chlorine-passivated silicon (001) 2×1 surface with one buried Ge atom just under the reaction site, reaction SiCl2(g) + Cl* → SiCl3* (insertion in a surface bond) at a surface Si atom, 2.36 nm² simulation cell by transition-state theory on ωB97M-V//r2SCAN+rVV10 (remark: not checked against measurements) → log10(k/s⁻¹) from the adsorbed state at 800 °C 9.0
hydrogen-terminated Si(001)-2×1 surface, reaction Si2H6(g) + H* → SiH3* + SiH4(g) (exchange with a surface group; the molecule's Si atom gives one of its own H atoms to the leaving group, and takes the surface's) at a surface Si atom, 2.36 nm² simulation cell by transition-state theory on HSE06-D3(BJ)//r2SCAN+rVV10 (remark: not checked against measurements) → log10(k/s⁻¹) from the adsorbed state at 800 °C 4.0, log10(k/s⁻¹) from the adsorbed state at 1000 °C 5.4
OH/4H-SiC(0001) (1 OH per surface Si site), etch step (*C)3Si(OH) + HF(g) + H2O(g) → (*C)3SiF + H2O(g) + H2O(g) (HF replacing OH, with H2O as the proton's relay), lateral cell size: 0.98 nm² by transition-state theory on RPBE//r2SCAN+rVV10 (remark: r2SCAN+rVV10 missed its lab check on barriers; on the hexagonally stacked one of this polytype's two terraces) → log10(k/s⁻¹) for barrier crossing from the adsorbed state at 25 °C -27.1, log10(k/s⁻¹) for barrier crossing from the adsorbed state at 250 °C -10.9
otherwise clean GaN(10-10), with one Al atom in the nearest like top site that isn't bonded to the site, reaction CH3* + H* → CH4(g) (recombinative desorption) at two bonded surface atoms (Ga-CH3 and N-H), 1.32 nm² simulation cell by transition-state theory on HSE06-D3(BJ)//r2SCAN+rVV10 (remark: r2SCAN+rVV10 missed its lab check on barriers) → log10(k/s⁻¹) at 700 °C 1.1, log10(k/s⁻¹) at 900 °C 3.2, log10(k/s⁻¹) at 1100 °C 4.7
Ge(100)-(2×1) passivated with one Cl per dimer atom (two per dimer), etch step (*Ge)2GeCl2 → the surface without it + GeCl2(g) (GeCl2 leaving; once the site has reacted with 1 Cl2), in-plane supercell area: 1.28 nm2 by transition-state theory on HSE06-D3(BJ)//r2SCAN+rVV10 (remark: r2SCAN+rVV10 missed its lab check on barriers; a lower path may exist; includes the strain of a crowded layer; the products lie above the transition state) → log10(k/s⁻¹) for barrier crossing at 25 °C -1.0, log10(k/s⁻¹) for barrier crossing at 250 °C 5.3, log10(k/s⁻¹) for barrier crossing at 600 °C 8.7
α-cristobalite SiO2(101) with 4.9 single silanols per nm², reaction O-SiH3* + N2H4 → O-SiH2(NHNH2)* + H2 (co-reactant's ligand exchange; following O-H* + SiH3(NiPr2) → O-SiH3* + HNiPr2; the grafted Si is bonded to one O of the surface), 1.63 nm² cell by transition-state theory on RPBE//r2SCAN+rVV10 (remark: r2SCAN+rVV10 missed its lab check on barriers; a higher saddle may lie on the way) → log10(k/s⁻¹) from the adsorbed state at 300 °C -0.8, log10(k/s⁻¹) from the adsorbed state at 400 °C 1.1
hydroxylated MgO(111), 13.1 bridging OH/nm², reaction O-H* + MoO2Cl2 → O-MoO2Cl* + HCl (first ligand exchange), 0.91 nm² simulation cell by transition-state theory on rev-vdW-DF2//r2SCAN+rVV10 (remark: r2SCAN+rVV10 missed its lab check on barriers) → log10(k/s⁻¹) from the adsorbed state at 100 °C 10.4, log10(k/s⁻¹) from the adsorbed state at 200 °C 10.9, log10(k/s⁻¹) from the adsorbed state at 300 °C 11.1, log10(k/s⁻¹) from the adsorbed state at 400 °C 11.3
clean Si(001)-2×1 with one Sn atom just underneath the site, reaction SiH3CH3(g) → SiH2CH3* + H* (dissociative adsorption) at the two atoms of one dimer (bare Si and bare Si), 2.36 nm² simulation cell by transition-state theory on HSE06-D3(BJ)//r2SCAN+rVV10 (remark: r2SCAN+rVV10 missed its lab check on barriers) → log10(k/s⁻¹) from the adsorbed state at 800 °C 10.6, log10(k/s⁻¹) from the adsorbed state at 1000 °C 10.9
β-Si$_3$N$_4$(0001) substrate with reactive-site densities of 6.0 NH$_2$/nm² and 6.0 NH/nm², reaction N-SiH2(NHtBu)* + NH3 → N-SiH2(NH2)* + tBuNH2 (co-reactant's ligand exchange; following N-H* + SiH2(NHtBu)2 → N-SiH2(NHtBu)* + tBuNH2; the grafted Si is bonded to one NH of the surface), 1.50 nm² simulation cell by transition-state theory on ωB97M-V//r2SCAN+rVV10 (remark: r2SCAN+rVV10 missed its lab check on barriers) → log10(k/s⁻¹) from the adsorbed state at 300 °C -1.7, log10(k/s⁻¹) from the adsorbed state at 400 °C 0.2
W(110) whose terrace holds 0.9 Cl atoms per nm², etch step *WOCl2 + *Cl → WOCl3(g) (the W is an adatom, and takes Cl from the terrace), in-plane supercell area: 1.13 nm2 by transition-state theory on rev-vdW-DF2//r2SCAN+rVV10 (remark: not checked against measurements; a higher saddle may lie on the way; the products lie above the transition state) → log10(k/s⁻¹) for barrier crossing at 25 °C -5.1, log10(k/s⁻¹) for barrier crossing at 250 °C 2.5, log10(k/s⁻¹) for barrier crossing at 600 °C 6.6
GaN (000$\bar{1}$) surface, 2×2, Ga adatoms, otherwise adsorbate-free, reaction N2H4(g) → N2H3* + H* (dissociative adsorption; N2H3 goes to the Ga adatom and H to the N rest atom) at an adatom and the nearest rest atom (bare Ga and bare N), 1.05 nm² simulation cell by transition-state theory on r2SCAN+rVV10 (remark: this method missed its lab check on barriers) → log10(k/s⁻¹) from the adsorbed state at 700 °C 11.3, log10(k/s⁻¹) from the adsorbed state at 900 °C 11.6, log10(k/s⁻¹) from the adsorbed state at 1100 °C 11.8